| Formula | Symmetry | Functional | Isochoric specific heat at 298 K [J/(g K)] |
|---|---|---|---|
| Ruddlesden–Popper K₂NiF₄ | - | r²SCAN+U | 0.736 |
| Zn₄MnSe₅ | #8 | r²SCAN | 0.333 |
| KPb₂(CO₃)₂F | #194 | r²SCAN+rVV10 | 0.359 |
| N₂O₄ | #14 | r²SCAN+rVV10 | 1.01 |
| In4Se3 | Pnnm | r²SCAN+rVV10 | 0.244 |
| Sr2AgF6 | Cmce | r²SCAN | 0.508 |
| Mn₃In₂F₈ | #12 | r²SCAN+U+rVV10 | 0.535 |
| Na₂C₂O₄N₈·3H₂O | #5 | r²SCAN | 1.11 |
| Na₂MoO₂F₄ | #14 | r²SCAN | 0.736 |
| scheelite-type KIO₄ | - | r²SCAN | 0.510 |
| BaLu₂O₄ | #63 | r²SCAN | 0.268 |
| Bi₂MgMnO₆ | #146 | r²SCAN+U | 0.333 |